Cs2RbSbF6 (space group Fm-3m, #225); SOGGA (remark: without LO-TO splitting); highest Γ-point phonon frequency 458 cm^-1
HfW4Se10 (space group P-3m1, #164); LDA (remark: doubtful: it includes the strain energy of another functional's geometry); formation energy -0.5 eV per atom
rock-salt YSb (space group Fm-3m); r2SCAN (remark: doubtful); Hill-averaged shear modulus GH 40.29 GPa; VRH-averaged elastic modulus E 99.84 GPa; elastic stiffness coefficient c11 151.8 GPa; Hill-averaged Poisson ratio 0.239; longitudinal sound velocity vl (polycrystalline) 4.483 km/s; polycrystalline transverse sound velocity 2.625 km/s
Ag2AlBTe4 (space group I-4, #82); LDA (remark: doubtful: it includes the strain energy of another functional's geometry); formation energy 0.0 eV per atom
Ga4AlP2N2Sb (space group Imm2, #44); r²SCAN-L; V/N 17 Å^3/atom
SnBiO2Br (space group I4mm, #107); LDA (VWN); electron effective mass m* 0.27 m₀
HfTaN (space group Cmmm, #65); HSE06; lowest optical-branch frequency at the BZ center (negative for an imaginary mode) -28.39 cm^-1
Rb2Ag2TiSe4 (space group C222, #21); r²SCAN+rVV10; orientationally averaged effective hole mass (harmonic average) 0.723 m₀
1T-vanadium diselenide, biaxial ε∥ = +1.6%, (0001) plane; r²SCAN+D3(BJ); magnetization M 0.4 μB per atom
Zr3S2Se4 (space group R3, #146); HSE06+D3 (remark: without LO-TO splitting); highest Γ-point phonon frequency 313 cm^-1
BAl4Sb5 (space group Cm); PBEsol (remark: without LO-TO splitting); highest Γ-point phonon frequency 529 cm^-1
SnF3 (space group Fm-3m, #225); PBEsol; static relative permittivity 9
LiFeSeS (space group I212121, #24); PBEsol (remark: not the ground state; doubtful; without LO-TO splitting); highest Γ-point phonon frequency 489 cm^-1
Cu2ZnSnS3Se (space group P1, #1), uniaxially strained by -1% along [010]; PET-OMAD-S+D3(BJ) (machine-learned potential) (remark: without LO-TO splitting); highest Γ-point phonon frequency 342 cm^-1
IrNi5 (space group Cmmm, #65), biaxial ε∥ = -1.5%, (010) plane; r²SCAN+rVV10; electronic DOS in a window of about ±0.2 eV centered on the Fermi energy 1.120 states/eV per atom; spin polarisation in the vicinity of the Fermi level -67.55 %; largest on-site spin moment 0.850 μ_B
Rh2Ni2Mg3In (space group Fmmm), +1.5% biaxial strain in the (100) plane; r²SCAN+rVV10; V/N 15 Å^3/atom